According to DFT-PBEsol, Au₂Cu₃ (Immm, No. 71) has a computed bandgap energy of 0.00 eV.

According to DFT (LDA), a neutral Ag interstitial in InGaZnO4 (R3m) (28-atom cell, from the pure elements) (remark: doubtful: it includes the strain energy of another functional's geometry) has a formation enthalpy of 4.17 eV.